Computed values

- Ru-Ti compound RuTi [Pm-3m], Os diffusion via vacancies, substituting for Ti, as a complex with a vacant Ti site: optB86b-vdW on r2SCAN geometries (remark: not checked against measurements; an upper bound; activation energies built on it missed their lab check) migration energy for three-dimensional diffusion 2.82 eV, energy of the highest solute–vacancy exchange transition state above the lowest-energy solute–vacancy pair 1.82 eV
- rhodium aluminide [Pm-3m], Ga diffusion via vacancies, substituting for Al, as a complex with a vacant Al site: RPBE on r2SCAN geometries (remark: not checked against measurements; activation energies built on it missed their lab check) migration energy for three-dimensional diffusion 1.95 eV, energy of the highest solute–vacancy exchange transition state above the lowest-energy solute–vacancy pair 1.57 eV
- Ni-Al compound Ni2Al3 [P-3m1], Sc diffusion via vacancies, substituting for Al, as a complex with a vacant Al site: RPBE on r2SCAN geometries (remark: not checked against measurements; an upper bound; activation energies built on it missed their lab check) migration energy in the (001) plane 1.24 eV, upper bound on the barrier to 3D long-range migration, E_m 1.55 eV, energy of the highest solute–vacancy exchange transition state above the lowest-energy solute–vacancy pair 0.21 eV
- diffusion of the pair of substitutional Cl and a vacancy on Ru sites along the coincidence interface of RuAl(110) with Ti-terminated TiN(111), 13:21 surface unit cells, twist angle 11.3°, in-plane strain in TiN of 1.7% and -1.2%: PBEsol (remark: the same calculation in r2SCAN missed its lab check; an idealized interface; a path might leave an antisite behind) migration energy barrier in the [001] direction 3.93 eV, migration energy barrier in the [1-10] direction 3.93 eV, lowest-direction migration energy relative to bulk 1.57 eV, migration barrier in the easiest direction minus the bulk's, plus the segregation energy -0.68 eV
- diffusion of the N self-interstitial along the Σ13 (31-40) twin boundary in WC-type TaN: RPBE (remark: not checked against measurements) migration energy barrier in the [0001] direction 1.70 eV, migration energy barrier in the [5-720] direction 6.48 eV, lowest-direction migration energy relative to bulk -0.72 eV, migration barrier in the easiest direction minus the bulk's, plus the segregation energy -5.36 eV
- titanium silicon carbide [P6_3/mmc], diffusion of interstitial Re: PBEsol on r2SCAN geometries (remark: not checked against measurements) migration energy in the (001) plane 1.28 eV, upper bound on the barrier to 3D long-range migration, E_m 8.51 eV, solution energy at the highest saddle point, relative to bulk Re 3.21 eV
- tungsten [Pm-3n], Sn diffusion via vacancies, substituting for W, as a complex with a vacant W site: PBEsol on r2SCAN geometries (remark: not checked against measurements) migration energy for three-dimensional diffusion 3.32 eV, energy of the highest solute–vacancy exchange transition state above the lowest-energy solute–vacancy pair 1.39 eV, solute–vacancy binding enthalpy at 0 K (positive when the pair is bound) 0.89 eV
- titanium nitride [Fm-3m], K diffusion via vacancies, substituting for Ti, as a complex with a vacant Ti site: PBEsol on r2SCAN geometries (remark: not checked against measurements; activation energies built on it missed their lab check) migration energy for three-dimensional diffusion 3.72 eV, energy of the highest solute–vacancy exchange transition state above the lowest-energy solute–vacancy pair 2.16 eV
- ZrC [Fm-3m], Ir migration by the vacancy mechanism, on Zr's site, paired with a vacancy of Zr: RPBE on r2SCAN geometries (remark: not checked against measurements; a lower path may be missing; activation energies built on it missed their lab check) migration energy for three-dimensional diffusion 5.15 eV, energy of the highest solute–vacancy exchange transition state above the lowest-energy solute–vacancy pair 4.86 eV
- diffusion of the pair of substitutional Ag and a vacancy on Al sites along the coincidence interface of Al3Sc(111) with O-terminated α-quartz SiO2(0001), 3:4 surface unit cells, twist angle 30°, in-plane strain in SiO2 of 1.7% and 1.7%: RPBE (remark: the same calculation in r2SCAN missed its lab check; an idealized interface; a lower structure may exist) migration energy barrier in the [10-1] direction 1.96 eV, migration energy barrier in the [-12-1] direction 1.96 eV, lowest-direction migration energy relative to bulk 1.00 eV, migration barrier in the easiest direction minus the bulk's, plus the segregation energy -0.81 eV
- the Zr adatom on Si-terminated C49 ZrSi2(110), top atoms shifted to the lowest form found in the cut's own cell: RPBE (remark: the same calculation in r2SCAN missed its lab check on pure metals' adatoms; its lowest form is Si vacancy plus Zr on Si's site plus 2 × Si adatom; a lower path may exist; may include the magnetism of the slab's underside; this form of the face wouldn't be stable in equilibrium) activation energy for migration along [001] 1.26 eV, Arrhenius activation energy for diffusion (formation + migration) in direction [001], stoichiometric material at 300 °C 1.96 eV, E_saddle (along [001], relative to the unreconstructed defect) 0.24 eV, energy barrier to migration at right angles to [001] 2.83 eV, Q_⊥ (E_f + E_m) for diffusion perpendicular to [001], stoichiometric crystal at 300 °C 3.52 eV, migration energy barrier E_m across [001] with respect to the path's lowest metastable configuration 1.81 eV
- platinum dialuminide [Fm-3m], Be diffusion via vacancies, substituting for Al, as a complex with a vacant Al site: RPBE on r2SCAN geometries (remark: not checked against measurements; activation energies built on it missed their lab check) migration energy for three-dimensional diffusion 0.82 eV, energy of the highest solute–vacancy exchange transition state above the lowest-energy solute–vacancy pair 0.82 eV